DFT results

According to r2SCAN+rVV10, the reaction Si-Si + CH3OH → Si-OCH3 + H-Si of one molecule with one Si-Si bond in hydrogenated amorphous silicon carbide (a-SiC:H, 42 at.% H, Si40C44H60 cell) (selected typical bond: 2.38 Å, target Si coordination: 3 C and 1 Si, leaving Si coordination: 3 C and 1 Si, angles to the bond at the leaving atom: 97°, 109°, 115°) (remark: this method missed its lab check on reaction energies; the glass is a bond-switching model; other bonds change too) has a ΔG_r (T = 25 °C, p_i = 1 bar for every gas) of 1.34 eV, a ΔG_r (T = 400 °C, p_i = 1 bar for every gas) of 2.07 eV and a ΔG_r (T = 900 °C, p_i = 1 bar for every gas) of 3.00 eV.